Computed values

Formula  Symmetry  Method  Remark  Result
AuIrS2  C2/c, no. 15  DFT-r2SCAN  -  Au-site Vzz -38.1 ×10²¹ V/m²; Au quadrupolar asymmetry parameter ηQ 0.20; absolute value of the nuclear quadrupole coupling constant of gold 504 MHz; highest nuclear quadrupole resonance frequency of gold 254 MHz; Ir-site Vzz 20.7 ×10²¹ V/m²; Ir quadrupolar asymmetry parameter ηQ 0.74
amorphous Ti0.9P0.1O2.05 on top of InP  -  DFT-r2SCAN  a learned potential made the glass; this method failed its lab check  insulator mass density ρ 2.857 g/cm3; ε_inf (insulator) 3.856